| formula | symmetry | case | method | remark | result |
|---|---|---|---|---|---|
| bare Cu(111) | - | reaction Hf(MeCp)2Me(OMe) → Hf(MeCp)2(OMe)* + Me* (Hf(MeCp)2Me(OMe) = methoxo(methyl)bis(methylcyclopentadienyl)hafnium) at a full inhibitor layer of butanethiol (bound by BuSH → C4H9S* + ½ H2; 6.1 per nm²), less one molecule per cell,, 1.48 nm² cell | r2SCAN+rVV10 | not checked against measurements; a lower path may exist; a surface atom is drawn up, over an unknown barrier; an unconfirmed saddle | E_TS − E(separated reactants) 2.61 eV; E_a from the adsorbed state 3.27 eV; transition-state destabilization by the inhibitor (positive if raised), inhibited minus uninhibited surface at their respective best sites 3.24 eV |
| 180° ferroelectric domain wall lying in the (10-10) plane of wurtzite Al0.546Sc0.454N | - | the zigzag inversion boundary IDB*, one random arrangement of 216 sites | r2SCAN+rVV10 | not checked against measurements | domain wall formation energy per unit area 181 mJ/m²; mean E_b for domain wall motion by one step, wall kept flat 201 mJ/m² |
| rearranged clean β-Ga2O3(010) + 14.6 H(ads) per nm² | - | reaction 1/2 H2(g) → H(surface), 1.37 nm² cell | rev-vdW-DF2//r2SCAN+rVV10 | not checked against measurements; a rebuilt layer, which a real surface needn't reach | average reaction energy from zero to this coverage -0.35 eV; mean reaction energy between 10.2 nm⁻² and this coverage -0.02 eV |
| OH adsorbed on TiN(111) with a full monolayer of O at the next N lattice sites and 1/3 ML H bonded to the O | - | coverage 1.08 per nm², intact | vdW-DF2 | not checked against measurements; an idealized termination; at best metastable, as a reacted form is lower in r2SCAN+rVV10; a bond of the surface opens | adsorption energy E_ads (negative = exothermic) -3.63 eV |
| gaseous IrMe2 | - | name: dimethyliridium | ωB97M-V without VV10//ωB97X-D3(BJ) | - | electric dipole moment 0.19 D |
| NiSi (nickel monosilicide) | Pnma | silicon self-interstitial | GGA-PBEsol | not checked against measurements; its lowest form is Si on Ni's site plus Ni interstitial | effective defect formation energy in the stoichiometric compound at 300 °C 2.88 eV; binding energy E_b for Si on Ni's site and Ni interstitial (> 0 is attractive) 0.83 eV |
| Ru (ruthenium) | P63/mmc | isolated [10-10] nanowire with a diameter of 0.47 nm, made, 6 atoms per repeat | r²SCAN | this method missed its lab check on elements' work functions; magnetic here, unlike the bulk, perhaps spuriously | work function Φ 4.14 eV |
| dissociation of Al(CH3CH(CH2)CH3)Cl2* into Al(CH3CH(CH2)CH3)Cl* and Cl* on Al-terminated RuAl(100) | - | - | harmonic transition-state theory on rev-vdW-DF2 | this method missed its lab check on barriers | log10(k_1/s⁻¹), forward step, T = 200 °C 7.6; log10(k_1/s⁻¹), forward step, T = 300 °C 8.6; log10(k_1/s⁻¹), forward step, T = 400 °C 9.3; log10 of the reverse rate coefficient in s⁻¹ per surface site at 300 °C, for unit coverages of the reacting species 12.0; log10 of the reactive uptake coefficient per gas-surface collision at T = 300 °C 0.0 |
| zincblende aluminum phosphide | F-43m | boron on the aluminum site | r²SCAN | - | Bader charge of the B atom in charge state 0 0.54 e |
| H:Si(001)-2×1 | - | band of the Si-B stretch of BH2 bonded to two Si (mixed with the motion of the slab's own bonds; the lower in wavenumber of 2 such; one mode per cell) at the reacting site after the step BH3(g) + H* → BH2* + H2(g) (at a surface Si atom), 2.4 nm² cell | r2SCAN+rVV10 | not checked against measurements; this method's intensities are noisy on Si and Ge, and weak ones by twofold or more; the product may have lower forms | IR intensity per cell with the field normal to the surface 1.2 km/mol |
| formation of the SiO⁺/H⁻ ion pair in electron collisions with free Si(O)H molecules | - | - | B2GP-PLYP-D3(BJ)//ωB97X-D3(BJ) | not checked against measurements | thermochemical threshold at 0 K 12.01 eV |
| AlN (aluminum nitride) | P63mc | ordered alloy formed by replacing 1 out of every 2 Al atoms with Ga, wurtzite structure, neutral AlGaN2 cell of symmetry P3m1, Ga fills whole (0001) planes, in tension along [0001], other stresses relaxed | RPBE | - | true stress at 13.5% elongation 30.4 GPa; true stress at 15% elongation 30.0 GPa; true stress at 17.5% elongation 24.8 GPa |
| neutral F atom interacting with a neutral Kr atom in vacuum | - | lowest electronic state found | scalar-relativistic r2SCAN | - | HOMO energy at 0.45 Å -4.63 eV; HOMO energy at 0.5 Å -4.43 eV; HOMO energy at 0.6 Å -3.62 eV; HOMO energy at 0.7 Å -3.17 eV; HOMO energy at 0.8 Å -2.93 eV; HOMO energy at 0.9 Å -2.79 eV |
| aqueous cleavage of the Si-H bond of SiH(SiH3)2-H (a cluster model of silicon) by HF with HCl | - | 3 further explicit waters, etchant at 1 mol/L, its parts already together, direct path with no adduct | r2SCAN-D4/SMD//B3LYP-D4 | this method missed its lab check; the change with temperature is unreliable | log10(k_Eyring/s⁻¹) per bond at 80 °C with 1 mol/L pre-associated etchant -1.3 |
| 3C-SiC (F-43m) with In on 3.12% of the C sites (1.5×10²¹ cm⁻³) | - | periodic array of neutral dopants, at the undoped r2SCAN lattice, no spin-orbit coupling | LAK on r2SCAN geometries | not checked against measurements | calculated mean energy of the lowest minority-spin impurity band in the gap (above the valence band edge) 1.72 eV; calculated bottom of the lowest minority-spin impurity band in the gap (above the valence band edge) 1.59 eV; calculated top of the lowest minority-spin impurity band in the gap (above the valence band edge) 2.05 eV; electron filling of the lowest-energy minority-spin impurity band in the bandgap 98 %; share on In of the lowest minority-spin impurity band in the gap 31 %; proportion of the lowest in-gap impurity band localised on the neighbours of In (minority spin) 28 % |
| a-InGaZnO4 functionalized with OH at 6.9 groups/nm² | - | surface O atom (bonded to H, Ga and Zn, and to Mo of the adsorbate; 0.3 Å below the adsorbate-free surface's top heavy atom) beside intact adsorbed MoO2Cl2, coverage 0.86 per nm² | HSE06 ΔSCF on r2SCAN+rVV10 geometries | its lab check passed, but had no case like this; one small patch, and a learned potential made the glass; the surface is metastable, as it has a lower form; partly dissociated, with a bond stretched by over 18%; at best metastable, as a reacted form is lower; a bond of the surface opens | O 1s BE (vs. E_vac of the adsorbate-free surface, one-point calibration to experiment) 536.93 eV; ΔBE(O 1s) vs. the substrate peak 2.39 eV |
| cluster of 3 W atoms on a MoS2 monolayer | - | - | r2SCAN+rVV10 | this method missed its lab check; reactions weren't searched for, so a lower one may exist | energy difference E(surface bonds broken) − E(lowest intact form) -3.06 eV |
| orthorhombic Pca2_1 ZrO2 with Al and Y on 3.12% and 3.12% of the cation sites and compensating V_O on 1.56% of the O sites | - | stress-free, one quasi-random Zr30AlYO63 cell, single domain, axis 1 the long one and 3 along the polarization as counted from fluorite | GGA-PBEsol | not checked against measurements | stiffness coefficient C11 324 GPa; stiffness coefficient C22 363 GPa; stiffness coefficient C33 360 GPa; stiffness coefficient C23 124 GPa; stiffness coefficient C13 102 GPa; stiffness coefficient C12 131 GPa |
| aqueous cleavage of the Ti-N bond of Ti(OOH)(OH)2-NHTi(OH)3 (a cluster model of titanium nitride in peroxide) by HO2⁻ (keeping its O-O bond) | - | 3 further explicit waters, etchant at 1 mol/L, a path on which the metal first binds the new group | LC-ωPBE-D3(BJ)/SMD//B3LYP-D4 | this method missed its lab check; no saddle was found, so a constrained structure stands in for it; includes the metal's uptake of water; the metal may hold too few waters; forms with a further bridge, which can be much lower, were left out | Gibbs free energy of the first transition state (Ti-O bond formation) relative to the separated reactants at 25 °C -32.0 kJ/mol |
| rutile TiO2 with 2 Al_Ti and 1 V_O per 8-f.u. cell | - | lowest arrangement found, (101) film strained 50% of the way to the lattice of MoO2, space group P1, the ideal rutile cell's axes, single domain at 0 K and fixed strain | r2SCAN+rVV10 with PBEsol's Born charges and ε∞ | this method missed its lab check; the cell is polar, so this may be a frozen ferroelectric's response; undoped rutile TiO2 comes out much too soft | minimum eigenvalue of the total (electronic + ionic) dielectric tensor 22.7; second-largest principal static dielectric constant 32.0; highest principal value of the static permittivity tensor 80.7 |
| bare, unpassivated (110) NiAl | - | C atom (bonded to 3 H and C; one of 2 alike) of intact adsorbed SiH3(NEt2), coverage 1.08 per nm² | r2SCAN ΔSCF on r2SCAN+rVV10 geometries | not checked against measurements; the hole is probably overscreened in this small cell | core-level C 1s binding-energy shift (relative to C bonded to 3 H and C in gaseous SiH3(NEt2), after adding the adsorbate-free surface's work function) -0.62 eV; final-state (screening) part of the C 1s shift (relative to C bonded to 3 H and C in gaseous SiH3(NEt2), after adding the adsorbate-free surface's work function) -1.79 eV |
| amorphous Si3N4 with 4.3 NH2 and 4.3 NH per nm² | - | tetrakis(dimethylamido)hafnium adsorbed on a full inhibitor layer of butylamine (bound by BuNH2 → C4H11N*; 1.7 per nm²), 1.16 nm² cell, gas at 10 Pa | transition-state theory on rev-vdW-DF2//r2SCAN+rVV10 | not checked against measurements; one patch of a glass that a learned potential made; the reference layer relaxed to a lower form; the slab has a lower form; with estimated vibrations | log10 of the equilibrium fractional coverage of the molecular (non-dissociated) precursor state at 250 °C, ignoring its reactions -11.7 |
| antipolar Pbca HfO2 (011) slab in vacuum (12 cation layers) | - | indexed on a 10.0 × 5.2 × 5.0 Å cell, bare | r2SCAN+rVV10 | not checked against measurements | surface stress f_xx (x along the 7.25 Å cell edge, tensile > 0) 5.79 N/m; transverse surface stress (90° to the 7.25 Å cell axis, tensile > 0) -0.73 N/m; unsigned shear surface stress along the cell's 7.25 Å side 1.75 N/m |
| step in which adsorbed (CH3)3CN and adsorbed O react to give adsorbed CH3C(CH2)(CH3)N and adsorbed OH on Mo(110) | - | - | r2SCAN+rVV10//rev-vdW-DF2 | not checked against measurements | reaction energy relative to isolated adsorbed species, without coadsorbate interactions 0.85 eV |